Simulation summary

Formula & Symmetry & System & Method & Remark & Initial-state chemical shift of the B 1s binding energy with respect to the defect-free host, averaged over 11 atoms located 2.6 Å from the center of the defect [eV] \\
\hline
boron nitride & F$\bar{4}$3m & vanadium dopant on a boron site, charge +2 & r2SCAN meta-GGA & such values missed their lab check, which had only other elements & 1.59 \\